According to optB88-vdW//rev-vdW-DF2, the reaction Ru(Me-amd)2(CO)2* + H* → Ru(Me-amd)(CO)2* + HMe-amd* on Ru(10-11) (HMe-amd: N,N'-dimethylacetamidine, Me-amd: N,N'-dimethylacetamidinate) (remark: the same calculation in rev-vdW-DF2 missed its lab check; the saddle is only one stage's, and another may be higher; DFT didn't follow the whole path) has an E$_{TS}$ − E$_{IS}$, with the reactants adsorbed separately as the initial state of 1.67 eV.
According to rev-vdW-DF2, the reaction of adsorbed N,N'-dimethylacetamidinate with adsorbed CH$_3$CH$_2$OH to give adsorbed N,N'-dimethylacetamidine and adsorbed CH$_3$CH$_2$O on Ir(111) (HMe-amd: N,N'-dimethylacetamidine, Me-amd: N,N'-dimethylacetamidinate) (remark: this method missed its lab check) has an E$_{TS}$ − E$_{IS}$, with the reactants adsorbed separately as the initial state of 0.31 eV.
According to rev-vdW-DF2, the reaction CCHCHCHCHCC* + O* → CCHCHCCHCC* + OH* on the Mo(110) surface (remark: this method missed its lab check) has an E$_{TS}$ − E$_{IS}$, with the reactants adsorbed separately as the initial state of 1.58 eV.
According to rev-vdW-DF2, the reaction Rh(MeCp)* + O* → Rh(cyclo[C(CH2)CHCHCHCH])* + OH* on Rh(211) (remark: this method missed its lab check) has an E$_{TS}$ − E$_{IS}$, with the reactants adsorbed separately as the initial state of 1.36 eV.
According to rev-vdW-DF2, the reaction CH3N(C)CH2C(CH2)O* + O* → CH3N(C)CH2C(CH)O* + OH* on Ni(111) (remark: this method missed its lab check) has an E$_{TS}$ − E$_{IS}$, with the reactants adsorbed separately as the initial state of 1.21 eV.
According to optB88-vdW//rev-vdW-DF2, the reaction TiCpCl3* + H* → TiCl3* + CpH* on N/Ti-terminated TiN(100) (remark: the same calculation in rev-vdW-DF2 missed its lab check; the saddle is only one stage's, and another may be higher; a lower minimum lies just before the saddle; DFT didn't follow the whole path) has an E$_{TS}$ − E$_{IS}$, with the reactants adsorbed separately as the initial state of 0.16 eV.